DFT results

Q: What does r2SCAN give for tetragonal FeRhAl2 [No. 123]?
A: The imaginary dielectric function ε2 (interband only) at 3 eV is 12 and the imaginary dielectric function ε2 (interband only) at 5 eV is 9.0.

Task: estimate the r2SCAN with spin–orbit coupling result for rhombohedral RbLaSeS [No. 160].
Answer: spin-orbit splitting energy Δ0 of the valence band 0.27 eV, spin-splitting energy ΔE (VB) 0.00 meV and spin splitting ΔCB 0.00 meV

Task: estimate the r2SCAN+rVV10 result for monoclinic Zn2SnCl6 [No. 15].
Answer: mean atoms-in-molecules (AIM) charge on Zn 1.18 e, mean atoms-in-molecules (AIM) charge on Sn 1.35 e and mean atoms-in-molecules (AIM) charge on Cl -0.62 e

Task: estimate the r2SCAN result for tetragonal Fe5Zn2Al [No. 139].
Answer: Al quadrupolar coupling magnitude 1.22 MHz and highest zero-field quadrupole resonance frequency of the Al nuclei 0.367 MHz